{"formula": "[Hf(C2F3O2)(OH)3(H2O)2] (solvent: water)", "case": "distorted octahedral, singlet, ligand bound by 1 carboxyl O; ligand, in any protonation state: trifluoroacetate", "xc": "ωB97M-V/SMD//B3LYP-D4 with no outer waters", "WBI of the Hf–O bond to the ligand's carboxyl group": 0.39, "lowest Hf–OH WBI": 0.85, "largest Hf–O(hydroxo) Wiberg bond index": 0.87, "lowest Wiberg index between hafnium and an aqua ligand": 0.29, "maximum Hf–OH₂ Wiberg bond index": 0.34}
{"formula": "Ge vacancy near the interface of coherently strained Si0.5Ge0.5 on a Si(001) substrate", "case": "distance into Si0.5Ge0.5 from interface 1: 2.1 Å, first coordination shell of 2 Ge and 2 Si", "xc": "TASK", "remark": "one site in one model; shallow levels aren't counted", "stable charge state at the VBM of Si0.5Ge0.5 [e]": 0.00, "charge state with the lowest formation energy for EF at the CBM of Si0.5Ge0.5 [e]": -2}
{"formula": "dissociative attachment process e + CoHF → F + CoH⁻ in the gas phase", "xc": "CCSD(T)//ωB97X-D3(BJ)", "remark": "not checked against measurements; a ground state's spin is unsure", "thermochemical reaction threshold ΔE(0 K) [eV]": 4.55}
{"formula": "reaction AlH3(N(CH3)3)* → AlH2(N(CH3)3)* + H* on Al/Sc-terminated Al3Sc(111) precovered with 10.3 Sc per nm²", "case": "surface cell area 1.16 nm²", "xc": "harmonic transition-state theory on rev-vdW-DF2", "remark": "this method missed its lab check on clean surfaces' barriers; it may split as it lands; the saddle has no imaginary mode on a rigid slab; may be too fast, as any rise to the separated fragments isn't counted", "log10 of the forward rate constant in s⁻¹ at 200 °C": 12.1, "log10 of the forward rate constant in s⁻¹ at 300 °C": 12.3, "log10 of the forward rate constant in s⁻¹ at 400 °C": 12.4}
{"formula": "the gas-phase dissociation Mg(OH)(OMe)⁻ → Mg(OMe)⁻ + OH", "xc": "ωB97M-V//ωB97X-D3(BJ)", "remark": "not checked against measurements", "energy of dissociation at 0 K [eV]": 3.66}
{"formula": "Al(N(CH3)2)Cl* → Al(N(CH3)2)* + Cl* on the Al-terminated γ-TiAl(110) surface", "xc": "RPBE//rev-vdW-DF2", "remark": "the top lies below the separated reactants or products", "energy barrier for the surface reaction from the adsorbed initial state [eV]": 0.82}
{"formula": "bare Si(100), with buckled dimers (p(2×2))", "case": "O atom (bonded to C, and to Si of the surface; O-C 1.31 Å, O-surface Si 1.83 Å) of intact adsorbed Cr(CO)6, coverage 0.85 per nm²", "xc": "r2SCAN on r2SCAN+rVV10 geometries", "remark": "less sure, as electrons probably drifted into a level that the hole pulls down", "final-state Bader charge of O, including the core-hole charge [e]": -0.82, "gain in QTAIM electron population of the adsorbate due to the core hole (exaggerates the charge transfer)": 0.35}
{"formula": "TiN(111) covered by 2/3 ML O + 1/3 ML OH, both on the N sites that continue the bulk lattice", "case": "C atom (in C7H18NSi, which has no bond to the surface; bonded to 3 H and Si; C-Si 1.85 Å; one of 2 alike) of reacted trimethyl(pyrrolidino)silane (turned into C7H18NSi (with H from the slab, with no bond to the surface)), coverage 1.08 × 10¹⁴ cm⁻²", "xc": "r2SCAN ΔSCF on r2SCAN+rVV10 geometries", "remark": "not checked against measurements; an idealized termination; other products may be lower; the hole is probably overscreened in this small cell; a charge-transfer final state, so the main line may lie higher", "core-level C 1s binding-energy shift (relative to C bonded to 3 H and Si in gaseous SiMe3(NC4H8), after adding the adsorbate-free surface's work function) [eV]": -0.19, "final-state (screening) part of the C 1s shift (relative to C bonded to 3 H and Si in gaseous SiMe3(NC4H8), after adding the adsorbate-free surface's work function) [eV]": -1.53}
{"formula": "amorphous GaZnO_x (Ga/Zn = 1/5)", "case": "Zn atom (bonded to 4 O; 3.91 Å from the defect) at interstitial H (charge -1; as H on metal; nearest metals Zn at 1.6 Å, Zn at 1.8 Å, Zn at 2.6 Å, Ga at 2.9 Å and Zn at 3.2 Å)", "xc": "DFT-r2SCAN", "remark": "not checked against measurements; a learned potential made the glass; usually not the lowest form at this charge; without the cell's charged background, about 0.2 eV higher per unit of positive charge; with the core hole its sign may differ", "initial-state ΔBE(Zn 1s) vs. the Zn mean in the defect-free film [eV]": -0.17, "Zn 1s binding energy shift in the initial-state approximation, relative to the same atom without the defect [eV]": -0.19}
{"formula": "CH3CC adsorbed on Ru(0001)", "xc": "RPBE//rev-vdW-DF2", "remark": "the same calculation in rev-vdW-DF2 missed its lab check", "E_form using CH4 gas and H2 gas as references [eV]": 3.24}
{"formula": "polar orthorhombic HfO2 (space group 29) with cation-site Yb at 12.5% and compensating O vacancies on 3.12% of the O sublattice", "case": "0 GPa, one Hf28Yb4O62 quasirandom supercell, spatially uniform +P to −P switching, cross-plane oxygen motion through Pbcm", "xc": "r2SCAN+rVV10", "remark": "4f levels left out", "volume per cation at the transition state [Å^3]": 33.19, "computed electronic band gap (at the transition state) [eV]": 3.81}
{"formula": "single gas-phase pair of neutral Ba and Hf atoms", "case": "lowest-lying state found, central collision (b = 0), energy in the centre-of-mass frame", "xc": "scalar-relativistic r2SCAN", "remark": "not checked against measurements", "minimum approach distance at an energy of 1000 eV [angstrom]": 0.750, "minimum approach distance at an energy of 3000 eV [angstrom]": 0.554}